DFT results

We ran ωB97M-V/SMD//B3LYP-D4 with no outer waters on aqueous [NbF7]²⁻ (capped trigonal prismatic, singlet) and found that its lowest Wiberg index of any niobium–fluorine bond is 0.56 and its largest Nb–F Wiberg bond order is 0.62.
When the aqueous cleavage of the Si-O bond of SiF3-OSi(CH3)3 (a cluster model of a silylated oxide or low-k film) by HF (3 additional explicit water molecules, 1 M etchant, associative mechanism) is calculated with LC-ωPBE-D3(BJ)/SMD//B3LYP-D4 (remark: this method missed its lab check), the Gibbs energy of activation at 25 °C taken as the largest increase from the reactants or any preceding minimum is 45.6 kJ mol⁻¹ and the log10(k$_{Eyring}$/s⁻¹) per bond at 25 °C with 1 mol/L etchant is 4.8.
We ran PBEsol ΔSCF on r2SCAN+rVV10 geometries on a surface Ti atom (bonded to 12 Ti; 2.2 Å below the surface's top heavy atom; one of 16 alike) of adsorbate-free Ti(0001) (remark: its lab check passed, but had no case like this) and found that its E$_{B}$(Ti 2p3/2) (E$_{F}$ = 0, calibrated to one experimental line) is 453.70 eV and its binding energy offset of the titanium 2p3/2 photoemission peak from the substrate's own peak is -0.04 eV.
When perovskite-structured NdLuO$_{3}$ (monodomain Pnma crystal, T = 0 K, strain clamped at the stress-free state, pseudocubic axes with a ≤ b ≤ c) is calculated with PBEsol (remark: not checked against measurements), the c-axis relative permittivity between −1 and +1 MV/cm is 29.0, the induced polarisation along the c axis at 1 MV/cm is 2.48 μC cm⁻² and the dielectric energy density at an applied field of 1 MV/cm in the c direction is 1.23 J/cm³.
We ran ωB97M-V//ωB97X-D3(BJ) on the gas-phase dissociative electron attachment e⁻ + GaMe3 → GaMe2 + CH3⁻ (remark: not checked against measurements) and found that its 0 K thermochemical threshold energy is 3.18 eV.
We ran HSE06 on r2SCAN geometries on cobalt interstitial at the extrinsic Frank partial in Si (silicon) (No. 227) (Burgers vector 1/3⟨111⟩, line along ⟨110⟩, fault plane (111), core structure: 5/7 ring, with every atom fourfold, one defect per 15.4 Å of line) (remark: the same calculation in r2SCAN missed its lab check) and found that its segregation energy from the bulk (charge state +1) to the dislocation core (charge state 0), Fermi level at mid-gap, sign chosen so that positive means attraction is 0.26 eV and its E$_{b}$ to the dislocation (q = 0, E$_{b}$ > 0 attractive) is 0.81 eV.
We ran PBE0-D3(BJ)//ωB97X-D3(BJ) on the gas-phase ion-pair formation e⁻ + Mo(iPrCp)H2 → MoH2⁺ (rearranged) + iPrCp⁻ + e⁻ (remark: not checked against measurements) and found that its 0 K thermochemical threshold energy is 8.83 eV.
We ran rev-vdW-DF2//r2SCAN+rVV10 on tetrakis(dimethylamido)hafnium adsorbed on a full inhibitor layer of CF3COOH (bound by CF3COOH + NH2* → C2O2F3* + NH3; 3.4 per nm²), less one molecule per cell, on a-Si$_{3}$N$_{4}$ with 4.3 NH$_{2}$/nm² and 4.3 NH/nm² (lateral cell area: 1.16 nm²) (remark: not checked against measurements; one patch of a glass that a learned potential made; the slab has a lower form) and found that its molecular ΔE$_{ads}$ (negative for binding) is -0.67 eV.
When an MFM capacitor of tetragonal (P4mm) KNbO$_{3}$ (001) with its Ru-terminated RuAl(001) top and bottom electrodes shorted (monodomain ferroelectric of 17 cation planes with KO terminations, CsCl-type RuAl epitaxially strained to it, atomically sharp interfaces) is calculated with r2SCAN+rVV10 (remark: not checked against measurements; the electrode is strained by up to 5.8%; carriers spilled into the film in r2SCAN+rVV10, so barriers and fields reflect a pinned band edge, not the interface), the zero-field P$_{⊥}$ of the film-center structure is 33.3 μC cm⁻².
We ran rev-vdW-DF2 on the formation of MoO(NH)Cl* and H* from MoO(NH$_{2}$)Cl* on the Mo/N-terminated β-Mo$_{2}$N(001) slab (remark: this method puts whole depositions too far uphill) and found that its ΔE of reaction with adsorbates at infinite separation is 0.20 eV.
We ran ωB97X-D3(BJ) on gaseous FeI2(CO)4⁻ (doublet, anion of: tetracarbonyldiiodoiron) and found that its highest I Hirshfeld spin population is 0.10 and its Hirshfeld spin population per carbonyl ligand is -0.04.
When gaseous PtCl2(cod) (cod: 1,5-cyclooctadiene) is calculated with ωB97M-V//PBE0-D3(BJ), the ground-state spin multiplicity, M = 2S + 1 is 1.
When the prismatic SF lying in the (11$\bar{2}$0) plane of GaAs (gallium arsenide) (No. 186) (displacement vector 1/2[1$\bar{1}$01]) is calculated with r2SCAN, the excess volume per unit fault area, ΔV/A is 0.24 Å.
We ran rev-vdW-DF2//r2SCAN+rVV10 on the reaction [C2H5O]* + Hf(NMe2)4 → NMe2* + [C2H5O]Hf(NMe2)3 (Hf(NMe2)4 = tetrakis(dimethylamido)hafnium) at a full inhibitor layer of ethanol (bound by EtOH → C2H5O* + ½ H2; 5.7 per nm²), less one molecule per cell, on clean ruthenium (0001) surface (lateral cell area: 1.57 nm²) (remark: not checked against measurements) and found that its final-state energy with products adsorbed, relative to reactants at infinite separation is -0.07 eV.
When the reaction Hf(NMe2)4 → HfC8H24N4(H2)* (in which the surface's O-H bond parts, with what it took from the surface in brackets; Hf(NMe2)4 = tetrakis(dimethylamido)hafnium) at a full inhibitor layer of acetic acid (bound by AcOH + OH* → C2H3O2* + H2O; 3.4 per nm²), less one molecule per cell, on OH-terminated a-WO$_{3}$ (4.1 OH/nm²) as a model for tungsten native oxide (lateral cell area: 1.46 nm²) is calculated with rev-vdW-DF2//r2SCAN+rVV10 (remark: not checked against measurements; one patch of a glass that a learned potential made), the transition-state level, with the zero of energy at the separated reactants is -0.51 eV, the activation energy from the adsorbed state is 0.75 eV and the final-state energy with products adsorbed, relative to reactants at infinite separation is -2.78 eV.
When wz-Al$_{0.75}$Sc$_{0.25}$N with Zr and compensating vacancies on 6.25% and 2.08% of the cation lattice sites, respectively ((0001) thin film under +1% biaxial strain, one quasirandom Al$_{32}$Sc$_{12}$Zr$_{3}$N$_{48}$ supercell) is calculated with HSE06 on r2SCAN+rVV10 geometries (remark: this method missed its lab check), the computed band gap (counting any defect levels) is 3.57 eV.